| Crystal | Case | Theory | Remark | Result |
|---|---|---|---|---|
| a 4-atom Mg cluster on Ru(0001), with a quarter layer of O in hcp hollows (2×2) | lowest heaped or upright form | r2SCAN+rVV10 | the slab's magnetism may be an artefact | shortest Mg-Mg distance within the cluster 2.98 Å; shortest distance to a surface O atom 1.96 Å; net Bader charge on the cluster 3.26 e; net Hirshfeld spin moment on the cluster 1.3 μB; adhesion energy against the free cluster frozen in this shape (positive if bound) 6.39 eV |
| supported Mg_6 cluster on bare TiN(100) | lowest heaped or upright form | r2SCAN+rVV10 | - | shortest Mg-Mg distance within the cluster 2.96 Å; shortest distance to a surface N atom 2.14 Å; net Hirshfeld spin moment on the cluster 0.3 μB; adhesion energy against the free cluster frozen in this shape (positive if bound) 6.08 eV |
| Mg_3 on α-Al₂O₃(0001) with 15.3 μ-OH per nm² (hydroxylated surface) | lowest flat-lying form | r2SCAN+rVV10 | the flat form isn't level | shortest Mg-Mg distance within the cluster 3.19 Å; shortest distance to a surface O atom 2.16 Å; net Bader charge on the cluster 0.54 e; net Hirshfeld spin moment on the cluster 0.0 μB; adhesion energy against the free cluster frozen in this shape (positive if bound) 1.20 eV |
| Mg2 cluster adsorbed on monolayer MoTe₂ | lowest flat-lying form | r2SCAN+rVV10 | - | shortest Mg-Mg distance within the cluster 3.10 Å; shortest distance to a surface Te atom 3.15 Å; net Bader charge on the cluster 1.07 e; net Hirshfeld spin moment on the cluster 0.0 μB; adhesion energy against the free cluster frozen in this shape (positive if bound) 1.00 eV |